{"formula": "YTaW4", "sg": "F-43m", "case": "Nb at the Ta position (Nb_Ta), 1 in 4", "xc": "PBEsol", "energy of substitution [eV]": 0.03}
{"formula": "Nb", "sg": "Im-3m", "case": "substitutional Ti impurity (Ti_Nb), 1 in 32", "xc": "PET-OMAD-S (machine-learned potential)", "energy of substitution [eV]": 0.11}
{"formula": "SnGe5Si2", "sg": "P3m1", "case": "P at the Sn position (P_Sn), 1 in 4", "xc": "PET-MAD-S 1.6 (machine-learned potential)", "energy of substitution [eV]": 0.05}
{"formula": "Mo2SeTe3", "sg": "P3m1", "case": "As at the Se position (As_Se), 1 in 4", "xc": "PET-OMat-S (machine-learned potential)", "remark": "doubtful: it includes the strain energy of another functional's geometry", "energy of substitution [eV]": 1.10}
{"formula": "SnGeSiN4", "sg": "Pm", "case": "In at the Sn position (In_Sn) (site 1 of 2), 1 in 4", "xc": "PBE+D3(BJ)", "remark": "doubtful: it includes the strain energy of another functional's geometry", "energy of substitution [eV]": 1.55}
{"formula": "ScGe2SbSe5", "case": "Sn at the Sb position (Sn_Sb) in a sheet, 1 in 4", "xc": "r²SCAN", "remark": "doubtful: it includes the strain energy of another functional's geometry", "energy of substitution [eV]": -0.25}
{"formula": "Hf2SSe2Te", "sg": "P3m1", "case": "As substituting for Te, 1 in 4", "xc": "LDA", "remark": "doubtful: it includes the strain energy of another functional's geometry", "energy of substitution [eV]": 0.88}
{"formula": "Ni", "sg": "Fm-3m", "case": "substitutional Mn impurity (Mn_Ni), 1 in 27", "xc": "PBE", "energy of substitution [eV]": -0.44}